## 4H-SiC (space group P6₃mc, no. 186), (Hᵢ–V(C)) defect complex, at the k site of C, total magnetic moment 0 μ_B for q = +1 and 1 μ_B for q = 0
DFT (r2SCAN) results
remark: from an extrapolated curve; such barriers missed their lab check, and real ones can be far lower
classical thermal barrier for electron capture from the 1D configuration-coordinate model, starting charge state +1: 0.33 eV

## monoclinic ZrO₂ (space group P2₁/c, no. 14), Nᵢ defect, spin magnetic moments of 1 and 0 μB in charge states +4 and +3, respectively, metastable in charge state +3
hybrid DFT (HSE06) results
remark: one charge is never the lowest (negative U); the host also self-traps holes; from an extrapolated curve; such barriers missed their lab check, and real ones can be far lower
height of the crossing point above the initial-state minimum in the configuration coordinate diagram, hole capture at q = +3: 0.11 eV
non-radiative hole-capture barrier by Marcus theory, starting from charge state +3: 0.12 eV

## α-Al2O3 (space group R-3c), Si on Al's site, net spin 1 μB at charge 0 and 0 μB at charge -1, in a metastable form at charge -1
DD-r2SCAN results
remark: one charge is never the lowest (negative U); such barriers missed their lab check, and real ones can be far lower
classical thermal barrier for electron capture from the 1D configuration-coordinate model, starting charge state 0: 0.00 eV
E_b (Marcus), electron capture, q = 0: 0.00 eV

## α-quartz SiO2 (space group P3221), C on O's site next to a vacancy of O, net spin 1 μB at charge -1 and 0 μB at charge -2
DD-r2SCAN results
remark: such barriers missed their lab check, and real ones can be far lower
classical thermal barrier for electron capture from the 1D configuration-coordinate model, starting charge state -1: 0.10 eV
E_b (Marcus), electron capture, q = -1: 0.09 eV

## monoclinic HfO2 (space group P21/c), C on O's site next to a vacancy of O, on the O site with 4 Hf neighbours at a mean 2.20 Å and the O site with 3 Hf neighbours at a mean 2.08 Å, net spin 0 μB at charge +2 and 1 μB at charge +1, in a metastable form at charge +1
DD-r2SCAN results
remark: it has rearranged away from the named sites; one charge is never the lowest (negative U); one vibration describes it poorly; from an extrapolated curve; such barriers missed their lab check, and real ones can be far lower
classical thermal barrier for electron capture from the 1D configuration-coordinate model, starting charge state +2: 0.11 eV

## GaSb, O(Sb) defect, spin magnetic moments of 0 and 1 μB in charge states +1 and 0, respectively
hybrid DFT (HSE06) results
remark: one charge is never the lowest (negative U); one vibration describes it poorly; from an extrapolated curve; such barriers missed their lab check, and real ones can be far lower
height of the crossing point above the initial-state minimum in the configuration coordinate diagram, hole capture at q = 0: 0.02 eV

## β-Ga₂O₃, Bi(Ga) defect, Ga site surrounded by 6 O atoms averaging 2.00 Å away, m_tot(q = +1) = 1 μB, m_tot(q = 0) = 0 μB
DD-r2SCAN results
remark: such barriers missed their lab check, and real ones can be far lower
classical thermal barrier for electron capture from the 1D configuration-coordinate model, starting charge state +1: 0.68 eV
E_b (Marcus), electron capture, q = +1: 0.71 eV

## bixbyite In₂O₃ (space group Ia3̄, no. 206), Se(O) defect, spin magnetic moments of 1 and 0 μB in charge states +5 and +4, respectively
DD-r2SCAN results
remark: it has rearranged away from the named sites; one charge is never the lowest (negative U); an unsure charge correction; from an extrapolated curve; such barriers missed their lab check, and real ones can be far lower
classical thermal barrier for electron capture from the 1D configuration-coordinate model, starting charge state +5: 1.15 eV

## MgO, Nb(Mg) defect, spin magnetic moments of 2 and 3 μB in charge states +1 and 0, respectively
hybrid DFT (HSE06) results
remark: the carrier changes its orbital on the way; such barriers missed their lab check, and real ones can be far lower
classical thermal barrier for electron capture from the 1D configuration-coordinate model, starting charge state +1: 0.08 eV
E_b (Marcus), electron capture, q = +1: 0.08 eV
non-radiative hole-capture barrier by Marcus theory, starting from charge state 0: 2.35 eV

## ordered Hf₀.₅Zr₀.₅O₂ (space group Pc, no. 7), Sr(Hf) defect, spin magnetic moments of 1 and 0 μB in charge states -1 and -2, respectively
DD-r2SCAN results
remark: one charge is never the lowest (negative U); such barriers missed their lab check, and real ones can be far lower
classical thermal barrier for electron capture from the 1D configuration-coordinate model, starting charge state -1: 1.41 eV

## rutile TiO2 (space group P42/mnm), Al on Ti's site, net spin 1 μB at charge 0 and 0 μB at charge -1
hybrid DFT (HSE06) results
remark: depends on the cell's size; the host also self-traps holes; from an extrapolated curve; such barriers missed their lab check, and real ones can be far lower
height of the crossing point above the initial-state minimum in the configuration coordinate diagram, hole capture at q = -1: 0.19 eV
non-radiative hole-capture barrier by Marcus theory, starting from charge state -1: 0.19 eV

## Si, (Bi(Si)–Bi(Si)) defect complex, spin magnetic moments of 1 and 0 μB in charge states +1 and 0, respectively
DD-r2SCAN results
remark: one charge is never the lowest (negative U); it has rearranged away from the named sites; the pair isn't bound at some charges; one vibration describes it poorly; from an extrapolated curve; such barriers missed their lab check, and real ones can be far lower
classical thermal barrier for electron capture from the 1D configuration-coordinate model, starting charge state +1: 0.01 eV
E_b (Marcus), electron capture, q = +1: 0.00 eV
height of the crossing point above the initial-state minimum in the configuration coordinate diagram, hole capture at q = 0: 1.01 eV
non-radiative hole-capture barrier by Marcus theory, starting from charge state 0: 0.20 eV